DFT results

According to DFT (PBEsol), Si at the grain boundary of a Σ3 (110) twist bicrystal of bcc Mo (1.19 solute atoms per nm²) (remark: the same calculation in r2SCAN missed its lab check) has a segregation energy from its most stable site in bulk Mo (negative if bound) (most stable site) of -0.11 eV.